First-principles data

In7Te10 in R32, #155, Ge(In) center (site 3 of 3), 1-in-14 replacement | PBE0-1/3 | total spin moment ms of the cell: 1 μ_B | highest spin moment of any atom: 0.172 μ_B
Ta5RhPt4 in P4/mmm, (101) surface, 11.1 Å film | HSE | density of electronic states g(E) within roughly 0.2 eV on either side of the Fermi level: 0.645 states/eV per atom
Cd4MgS3TeSe in Cm, #8 | r²SCAN (remark: doubtful) | harmonic average of the effective mass of holes over crystal directions: 0.405 m₀
MgPb2SnSe4 in C2/m, #12, (0 1 0)-oriented surface, 8.3 Å thin film | PET-MAD-S 1.6 (machine-learned potential) | surface energy σ: 0.29 J/m^2
Co3Pt5 in P4/mmm, (110) surface, 7.6 Å film | HSE | workfunction: 4.95 eV
Ni2Al5, thin (001)-oriented layer, thickness ≈ 10 Å, In substituted for the outermost Al | HSE | workfunction: 4.52 eV
CdSnWO6 in P42nm, #102, (1 0 0)-oriented surface, 9.7 Å thin film | HISS | electron affinity χ: 4.84 eV
CsCuZnSe2 in Cmme | GGA-PBEsol | E_f: -0.69 eV/atom
ScPd6PbGe in P-6, #174 | r²SCAN | ρ: 10.73 g/cm^3 | avg. NN distance rNN: 2.650 Å | cell parameter a: 7.422 Å | c lattice constant: 3.124 Å | average bond length from Ge to its 11 closest atoms: 2.756 Å | average bond length from Pb to its 11 closest atoms: 2.902 Å
KAuSe2 in P4/mbm, #127, Vac(K)^× center, simulation box of 32 atoms | TASK | theoretical maximum bandgap in the neighbourhood of the Fermi energy: 1.310 eV | theoretical energy gap between occupied and unoccupied states: 0.000 eV
HfTa2Ge2 in P4/mbm, #127 | vdW-DF3-opt2 | density of electronic states g(E) within roughly 0.2 eV on either side of the Fermi level: 0.263 states/eV per atom
Cs2NpBr6 in Fm-3m, #225, (1 1 1)-oriented surface, 6.3 Å thin film | GGA-PBEsol (remark: doubtful: the run may have ended in a false, metastable or unconverged electronic or spin state) | electron affinity χ: 4.72 eV
Pd2AuSi4 in R-3m, #166 | r2SCAN+SOC (remark: doubtful: it includes the strain energy of another functional's geometry) | E_f: -0.15 eV/atom
VMn5Ga4 in P4/mmm, (110) surface, 8.0 Å film | r²SCAN (remark: doubtful) | density of electronic states g(E) within roughly 0.2 eV on either side of the Fermi level: 0.566 states/eV per atom | spin polarisation of the electronic states near the Fermi level: -23.59 % | highest spin moment of any atom: 3.524 μ_B
ScAu5 in P-62m, Cu substituting for Au (next to 10 Au and 2 Sc), 1 in 30 | r²SCAN | cell parameter a: 5.012 Å | c lattice constant: 4.890 Å | average distance from the dopant site to its 12 nearest neighbors: 2.877 Å | lattice volume change on a per-atom basis: -0.708 %
Pb6Se2SBr6 in C2/m, #12 | r2SCAN+rVV10 | cell volume per atom: 32.2 Å³ per atom
Ba2LaPd4Sn3 in P-4m2, #115, Sn(i)^× center, simulation box of 30 atoms | r²SCAN | largest displacement of a host atom: 0.967 Å
Zr4N, (110) film, about 11 Å thick, with Ti for the outermost Zr | HSEsol | theoretical bandgap: 0.00 eV
MoCo2 in P63/mmc, (10-10) surface, 8.0 Å film | GGA-PBEsol (remark: doubtful) | workfunction: 4.47 eV
Hf3Ta2NbC6 in P3m1, #156, vanadium-for-tantalum substitution (site 1 of 2), 1-in-6 replacement | r²SCAN | density of electronic states g(E) within roughly 0.4 eV on either side of the Fermi level: 0.251 states/eV per atom
Ba2Au4ZnGe3 in P-4m2, #115 | HSE | E_f: -0.51 eV/atom
Sc4RuIr3 in I4/mmm, #139, Vac(Sc)^× center, 32 atoms per supercell, pure elements as reference | r2SCAN+D3(BJ)-ATM+SOC (remark: doubtful: it includes the strain energy of another functional's geometry) | defect formation enthalpy ΔHf: 5.51 eV
MgPd3P in P-1, #2, P(Pd)^× center (site 1 of 3), 30 atoms per supercell, pure elements as reference | r2SCAN+rVV10 (remark: doubtful: it includes the strain energy of another functional's geometry) | defect formation enthalpy ΔHf: 1.42 eV
Pt6Ag5 in C2/m, #12, (1 0 0)-oriented surface, 22.1 Å thin film | GGA-PBEsol | density of electronic states g(E) within roughly 0.2 eV on either side of the Fermi level: 0.750 states/eV per atom